DFT results

Task: estimate the DFT (PBEsol) result for the band of the symmetric C-H stretch of CH3 bonded to C (3 modes per cell) at the reacting site after the step O-H* + Hf(OEt)4 → O-Hf(OEt)3* + EtOH on α-cristobalite SiO2(101) with 4.9 single silanols per nm² (1.6 nm² cell) (remark: not checked against measurements; the product may have lower forms).
Answer: IR intensity per cell from the dynamic dipole normal to the surface 5.1 km/mol